| Formula | System | Functional | Remark | C_Q (e²qQ/h) of ⁷¹Ga [MHz] | Electric field gradient asymmetry parameter |
|---|---|---|---|---|---|
| amorphous InGaZnO4 with a low mass density of 5.53 g cm⁻³ | Ga atom (bonded to 4 O; 3.89 Å from the defect) at an O vacancy holding one H (charge -1; as H on metal; the missing O was bonded to 1 In, 1 Ga and 1 Zn; nearest metals Zn at 1.8 Å, In at 2.4 Å, Ga at 2.8 Å, In at 2.9 Å and Zn at 3.0 Å) | r2SCAN | such values missed their lab check; a learned potential made the glass; metals trap two of the electrons, and in HSE06 such forms are almost never as stable as charge +1; includes a lasting rearrangement of the glass | -16.0 | 0.64 |